DFT (PBE) run on Au1 Mn1 (space group Pm-3m, No. 221), [001] axis strained uniaxially by -0.5% finished: magnetization M = 0.00 μ_B/atom
PBE+D3(BJ) run on Se4 Sn1 Ta1 (space group P-3m1, No. 164) finished: mean density of states in a window of roughly ±0.2 eV centred on E_F = 0.340 states/eV per atom, free-carrier plasma energy averaged over all directions = 3.009 eV, intraband plasma frequency ω_p (E ∥ ab) = 3.658 eV, unscreened plasma frequency along c = 0.639 eV, bulk resistivity × MFP, directional mean = 27.46 10⁻¹⁶ Ω m², ρλ perpendicular to the c-axis = 18.54 10⁻¹⁶ Ω m²